First-principles data

formula; symmetry; method; remark; CBM effective mass [m0]
tetragonal Zn2SnSiP4; I-4, no. 82; r2SCAN; -; 0.40
Mg3Al2O6; R3m; r2SCAN; -; 0.37
rhombohedral MgZn3SeTe3; R3m, no. 160; mBJ; -; 0.18
rhombohedral Pb3CdSe2Te2; R3m, no. 160; PBEsol; doubtful; 0.20
Hg2SiSe3S; P1; PBEsol+D3(BJ); -; 0.14
orthorhombic CGe3Si6; Imm2, no. 44; HSE06; -; 0.21
rhombohedral ZnGa4P4S; R3m, no. 160; HLE16; -; 0.22
rhombohedral MgPb3SnTe5; R3m, no. 160; PBEsol; doubtful; 0.17
rhombohedral Hf3Si3N8; R-3m, no. 166; optB88-vdW; -; 0.49
Rb2KIrBr6; Fm-3m; r2SCAN; -; 0.64
tetragonal ZnHfN2; I-42d, no. 122; PBEsol; -; 0.60
tetragonal B2CSe; I-42d, no. 122; HLE16; -; 0.38
orthorhombic MgP2; Pna21, no. 33; PBEsol; -; 0.49
NiSiS3; C2/m; LDA; -; 0.62
monoclinic Cd2Si2BiAs3; C2, no. 5; r2SCAN+rVV10; -; 0.04
Cs2Sr2SbAs; P4mm; r2SCAN; -; 0.25